| Compound | Case | Functional | Remark | Change in s-orbital occupation in the atomic sphere relative to the same atom in the defect-free structure |
|---|---|---|---|---|
| amorphous InGaZnO₄ with a low mass density of 4.75 g cm⁻³ | In atom (with a share of the trapped electrons; neighbours O at 2.09, 2.11, 2.22 and 2.33 Å; nearest metal In at 2.86 Å; 2.14 Å from the defect) at an O vacancy (charge 0; the missing O was bonded to 3 In; nearest metals In at 1.9 Å, In at 2.1 Å, In at 2.4 Å, Ga at 3.3 Å and Ga at 3.6 Å) | DFT-r2SCAN | a learned potential made the glass | 0.09 |